* (101) face of alpha-cristobalite SiO2 carrying 4.9 hydroxyls per square nanometre as single silanols, C atom (in a molecule with no bond to the surface; bonded to 3 H and C; one of 3 alike) of intact adsorbed tBuOH, surface concentration Γ = 0.61 nm⁻²: HSE06 ΔSCF on r2SCAN+rVV10 geometries (remark: not checked against measurements) core-level C 1s binding-energy shift (relative to C bonded to 3 H and C in gaseous tBuOH) 0.14 eV
* bare Cu(111) slab, C atom (bonded to H and 2 C; one of 2 alike) of intact adsorbed InCp, surface concentration Γ = 1.14 nm⁻²: RPBE ΔSCF on r2SCAN+rVV10 geometries (remark: not checked against measurements) core-level C 1s binding-energy shift (relative to C bonded to H, 2 C and In in gaseous InCp, after adding the adsorbate-free surface's work function) -0.82 eV
* bare Co(0001) slab, C atom (bonded to H and 2 C, and to Co of the surface; one of 3 alike) of intact adsorbed benzotriazole, surface concentration Γ = 1.19 nm⁻²: r2SCAN ΔSCF on r2SCAN+rVV10 geometries (remark: not checked against measurements) core-level C 1s binding-energy shift (relative to C bonded to H and 2 C in gaseous benzotriazole, a mean over 3 such atoms, after adding the adsorbate-free surface's work function) -1.02 eV, initial-state part of the C 1s shift (relative to C bonded to H and 2 C in gaseous benzotriazole, a mean over 3 such atoms, after adding the adsorbate-free surface's work function) 1.80 eV, final-state (screening) part of the C 1s shift (relative to C bonded to H and 2 C in gaseous benzotriazole, a mean over 3 such atoms, after adding the adsorbate-free surface's work function) -2.82 eV
* hydroxylated α-Al2O3(0001) surface with 15.3 bridging OH groups per nm², C atom (in C7H9Ru; bonded to H, 2 C and Ru; one of 4 alike) of the adsorbed product of the step O-H* + Ru(EtCp)2 → O-Ru(EtCp)* + EtCpH, surface concentration Γ = 0.73 nm⁻²: PBEsol ΔSCF on r2SCAN+rVV10 geometries (remark: not checked against measurements; the product may have lower forms) core-level C 1s binding-energy shift (relative to C bonded to H, 2 C and Ru in gaseous Ru(EtCp)2, the lower in binding energy of 2 such) -1.39 eV
* bare, unpassivated (110) GaAs, C atom (bonded to 3 F and C; C-F 1.33 to 1.36 Å, C-C 1.53 Å) of intact adsorbed hexafluoroacetylacetone (enol), surface concentration Γ = 0.74 nm⁻²: HSE06 ΔSCF on r2SCAN+rVV10 geometries (remark: not checked against measurements; less sure, as electrons probably drifted into a level that the hole pulls down) shift in C 1s binding energy from that of C bonded to 3 F and C in hexafluoroacetylacetone vapor (1.34, 1.34, 1.34 and 1.52 Å from its non-hydrogen neighbors) -2.35 eV
* 4H-SiC, C–Ga complex (C_i–Ga_Si), 4H polytype, charge +1, on the Si site with 4 C at 1.89 to 1.90 Å and the C site with 4 Si at 1.89 Å, atom: C with 1 C at 1.25 Å, 1 Si at 1.80 Å and 1 Ga at 2.07 Å, part of the defect: PBEsol ΔSCF on r2SCAN geometries (remark: such values missed their lab check; less sure, as charge may have moved towards the hole) C 1s core-level binding energy shift relative to the average over C sites in the perfect crystal 1.74 eV
* hydroxylated monoclinic ZrO2 (-111) facet with 4.5 μ-OH groups per nm², C atom (bonded to 4 C) of intact adsorbed tBuCOOH, surface concentration Γ = 0.75 nm⁻²: r2SCAN ΔSCF on r2SCAN+rVV10 geometries (remark: not checked against measurements; at best metastable, as a reacted form is lower) core-level C 1s binding-energy shift (relative to C bonded to 4 C in gaseous tBuCOOH) -0.69 eV, initial-state part of the C 1s shift (relative to C bonded to 4 C in gaseous tBuCOOH) 0.28 eV, final-state (screening) part of the C 1s shift (relative to C bonded to 4 C in gaseous tBuCOOH) -0.97 eV
* SiO2-covered 4H-SiC(1-100), C atom (bonded to 4 Si at 1.84 to 1.93 Å; 2.1 Å from the defect's centre; 2.9 Å into the 4H-SiC from the interface) at interstitial H (charge -1; 1.7 Å into the 4H-SiC from the interface) in a stack: PBEsol ΔSCF on HSE06 geometries (remark: atoms' shifts narrowly missed their lab check; one small model of the interface) C 1s chemical shift relative to the same atom in the absence of the defect -0.60 eV, initial-state part of the defect-induced C 1s BE shift (same atom, with vs. without the defect) -0.62 eV, final-state relaxation contribution to the C 1s BE shift vs. the same atom with no defect 0.02 eV
* hydroxyl-terminated wurtzite ZnO(0001) with bridging OH at a surface density of 5.6 nm⁻², C atom (in C6H15InN; bonded to 2 H, C and In) of the adsorbed product of the step O-H* + InMe2(dmp) → O-InMe(dmp)* + CH4 (dmp = 3-dimethylaminopropyl), surface concentration Γ = 0.92 nm⁻²: PBEsol ΔSCF on r2SCAN+rVV10 geometries (remark: not checked against measurements; the slab has an unscreened polarization field; the product may have lower forms) core-level C 1s binding-energy shift (relative to C bonded to 2 H, C and In in gaseous InMe2(dmp)) -1.65 eV
* bare, unpassivated (110) In0.5Ga0.5As, C atom (bonded to H and 2 C) of intact adsorbed acetylacetone (enol), surface concentration Γ = 0.69 nm⁻²: r2SCAN ΔSCF on r2SCAN+rVV10 geometries (remark: not checked against measurements; the alloy is an ordered stand-in; less sure, as electrons probably drifted into a level that the hole pulls down) shift in carbon 1s binding energy from that of carbon bonded to hydrogen and 2 carbon atoms in acetylacetone vapour -0.21 eV, final-state (screening) part of the C 1s shift (relative to C bonded to H and 2 C in gaseous Hacac) -1.71 eV
* bare Mo(110) slab, C atom (bonded to 2 H, N and C; one of 4 alike) of intact adsorbed Zr(NEtMe)4, surface concentration Γ = 0.65 nm⁻²: PBEsol ΔSCF on r2SCAN+rVV10 geometries (remark: not checked against measurements) core-level C 1s binding-energy shift (relative to C bonded to 2 H, N and C in gaseous Zr(NEtMe)4, after adding the adsorbate-free surface's work function) -0.51 eV
* amorphous HfO2 surface with OH at an areal density of 6.7 nm⁻², C atom (in C6H17HfN2O; bonded to 2 H, N and C; 2.5 Å above the adsorbate-free surface's top heavy atom) of the adsorbed product of the step O-Hf(NEtMe)3* + H2O → O-Hf(NEtMe)2(OH)* + HNEtMe (earlier: Hf(NEtMe)4 binds at O-H and loses NEtMe as HNEtMe), surface concentration Γ = 0.84 nm⁻²: HSE06 ΔSCF on r2SCAN+rVV10 geometries (remark: not checked against measurements; one small patch, and a learned potential made the glass; the product may have lower forms) ΔBE(C 1s) vs. gas-phase TEMAHf (reference C bonded to 2 H, N and C) -1.08 eV
* bare Ti(0001) slab, C atom (in C5HF4O2; bonded to 2 F and C; one of 2 alike) of reacted hexafluoroacetylacetone (enol) (split into C5HF4O2 (on Ti), 2 × F (on Ti) and H (on Ti)), surface concentration Γ = 0.84 nm⁻²: r2SCAN ΔSCF on r2SCAN+rVV10 geometries (remark: not checked against measurements; other products may be lower) core-level C 1s binding-energy shift (relative to C bonded to 3 F and C in gaseous Hhfac, a mean over 2 such atoms, after adding the adsorbate-free surface's work function) -5.98 eV, initial-state part of the C 1s shift (relative to C bonded to 3 F and C in gaseous Hhfac, a mean over 2 such atoms, after adding the adsorbate-free surface's work function) -2.33 eV, final-state (screening) part of the C 1s shift (relative to C bonded to 3 F and C in gaseous Hhfac, a mean over 2 such atoms, after adding the adsorbate-free surface's work function) -3.65 eV
* Al2O3-covered 4H-SiC(0001), C atom (bonded to 4 Si at 1.86 to 1.91 Å; 2.2 Å from the defect's centre; 3.9 Å into the 4H-SiC from the interface at the Si face (0001) of 4H-SiC) at interstitial H (charge -1; 5.2 Å into the 4H-SiC from the interface at the Si face (0001) of 4H-SiC) in a stack: r2SCAN ΔSCF on HSE06 geometries (remark: atoms' shifts narrowly missed their lab check; one small model of the interface) C 1s core-level shift relative to the mean binding energy inside defect-free 4H-SiC -0.59 eV
* AlN (10-10) face with all top aluminum sites singly occupied by NH2 and all top nitrogen sites singly occupied by hydrogen, C atom (in C2H5Zn; bonded to 2 H, C and Zn) of the adsorbed product of the step N-H* + ZnEt2 → N-ZnEt* + C2H6, surface concentration Γ = 1.08 nm⁻²: PBEsol ΔSCF on r2SCAN+rVV10 geometries (remark: not checked against measurements; the product may have lower forms) core-level binding-energy shift of C 1s with respect to C bonded to 2 H, C and Zn in ZnEt2 vapor -1.50 eV
* gaseous fluorotrimethylsilane (SiMe3F), C atom (bonded to 3 H and Si; one of 3 alike), isolated molecule: CCSD(T) with a fixed core hole on r2SCAN+rVV10 geometries C 1s core-level shift with respect to C bound to 4 H atoms in gaseous CH4 -0.72 eV
* bare Ir(111) slab, C atom (in C6H18HfN3; bonded to 3 H and N; C-N 1.45 Å) of the adsorbed product of the step Hf(NMe2)4 → Hf(NMe2)3* + NMe2*, surface concentration Γ = 0.98 nm⁻²: PBEsol ΔSCF on r2SCAN+rVV10 geometries (remark: not checked against measurements; the product may have lower forms; the hole is probably overscreened in this small cell) core-level C 1s binding-energy shift (relative to C bonded to 3 H and N in gaseous Hf(NMe2)4, a mean over 8 such atoms, after adding the adsorbate-free surface's work function) 0.32 eV
* p(2×2) asymmetric-dimer reconstruction of clean Ge(100), C atom (in C4H10AlO; bonded to 3 H and C; one of 2 alike) of the adsorbed product of the step AlMe2(OiPr) → AlMe(OiPr)* + Me*, surface concentration Γ = 0.78 nm⁻²: PBEsol ΔSCF on r2SCAN+rVV10 geometries (remark: not checked against measurements; the product may have lower forms) C 1s XPS chemical shift vs. C bonded to 3 H and one C in gaseous Me2Al(OiPr) -0.45 eV
* hydroxylated anatase TiO2(001), with 4.7 terminal OH per nm², C atom (bonded to 2 C and N) of intact adsorbed aniline, coverage 0.78 per nm²: HSE06 ΔSCF on r2SCAN+rVV10 geometries (remark: not checked against measurements; the real surface's full reconstruction is left out) C 1s core-level shift (CLS) referenced to C bonded to N and 2 C atoms in gas-phase PhNH2 -0.01 eV
* Si(100)-2×1 surface saturated with H–Si–Si–OH dimers, all oriented the same way within a row, C atom (in C6H18N3Sn; bonded to 3 H and N; one of 6 alike) of the adsorbed product of the step O-H* + Sn(NMe2)4 → O-Sn(NMe2)3* + HNMe2, surface concentration Γ = 0.85 nm⁻²: PBEsol ΔSCF on r2SCAN+rVV10 geometries (remark: not checked against measurements; the surface is metastable, as it has a lower form; the product may have lower forms) C 1s binding energy shift with respect to C bound to 3 H and one N in gas-phase TDMASn -0.36 eV
* bare W(110) slab, C atom (bonded to 3 H and Al, and to W of the surface) of intact adsorbed AlMe2Cl, surface concentration Γ = 0.88 nm⁻²: RPBE ΔSCF on r2SCAN+rVV10 geometries (remark: not checked against measurements; at best metastable, as a reacted form is lower) C 1s CLS (reference: C bonded to 3 H and Al in AlMe2Cl gas, WF of the adsorbate-free surface added) -1.79 eV
* bare Pd(111) slab, C atom (bonded to H, 2 C and Ru; C-C 1.43 to 1.44 Å, C-Ru 2.17 Å; one of 3 alike) of intact adsorbed Ru(EtCp)2, surface concentration Γ = 0.95 nm⁻²: PBEsol ΔSCF on r2SCAN+rVV10 geometries (remark: not checked against measurements; partly dissociated, with a bond stretched by over 18%) core-level C 1s binding-energy shift (relative to C bonded to H, 2 C and Ru in gaseous Ru(EtCp)2, a mean over 3 such atoms, after adding the adsorbate-free surface's work function) 0.00 eV
* hydroxylated cubic bixbyite In2O3(111) (3.4 bridging OH/nm²), C atom (in C2F3O2; bonded to 2 O and C) of the adsorbed product of the step OH* + CF3COOH → O2CCF3* + H2O, surface concentration Γ = 0.56 nm⁻²: r2SCAN ΔSCF on r2SCAN+rVV10 geometries (remark: not checked against measurements; the product may have lower forms; less sure, as electrons probably drifted into a level that the hole pulls down) C 1s binding energy shift relative to C bonded to 2 O and C in gas-phase CF3COOH -3.03 eV, final-state contribution to the C 1s core-level shift relative to C bonded to 2 O and C in gas-phase CF3COOH -2.06 eV
* pristine (001) facet of C54-type TiSi2, C atom (in C3CoO3; bonded to O and Co, and to Si and Ti of the surface) of reacted Co(CO)3(NO) (split into C3CoO3 (on Si and Ti), N (on Si and Ti) and O (on Si and Ti)), surface concentration Γ = 0.64 nm⁻²: r2SCAN ΔSCF on r2SCAN+rVV10 geometries (remark: not checked against measurements; the thin slab distorts; the surface is metastable, as it has a lower form; other products may be lower) C 1s CLS with the bare substrate's work function added, vs. gaseous Co(CO)3(NO) (C site bonded to O and Co) -4.61 eV, initial-state part of the C 1s shift (relative to C bonded to O and Co in gaseous Co(CO)3(NO), after adding the adsorbate-free surface's work function) -0.76 eV, final-state (screening) part of the C 1s shift (relative to C bonded to O and Co in gaseous Co(CO)3(NO), after adding the adsorbate-free surface's work function) -3.85 eV